[RPBE//r2SCAN+rVV10] H-terminated Si(100)-(2×1), one H per dimer atom, etch step (*O)(*Si)(*SiH)SiH + H2O2(g) → (*O)(*Si)SiH(OH) + *SiH(OH) (H2O2 breaking the Si-Si dimer bond; O inserted in one of its back bonds), A = 1.18 nm² per surface cell (remark: not checked against measurements): energy of the product relative to the separated reactants = -4.72 eV
[rev-vdW-DF2] the reaction CH2CH* → C2H2* + H* on Si-terminated TaSi2(10-12) (remark: not checked against measurements): energy of reaction with all species adsorbed separately = -0.04 eV
[PBE0-D3(BJ) on r2SCAN+rVV10 geometries] non-crystalline Ta2O5, reaction Ta-O + H2O → Ta-OH + H-O of one molecule with one Ta-O bond, attack on the Ta of an TaO5 unit at one 1.85 Å bond chosen for a low saddle point, leaving O shared by 2 Ta with a bridging angle of 134° (remark: the same calculation in r2SCAN+rVV10 missed its lab check on reaction energies; a learned potential made the glass; other bonds change too; the search is unsure in glasses with a metal; the attacked bond doesn't fully break): reaction energy ΔE referenced to the isolated molecule and the bare glass, negative if favorable = -0.67 eV
[optB88-vdW//rev-vdW-DF2] splitting of chemisorbed SiF2CH3 into adsorbed SiFCH3 and a fluorine adatom on Si-terminated NbSi2(10-12) (remark: not checked against measurements): energy of reaction with all species adsorbed separately = 0.27 eV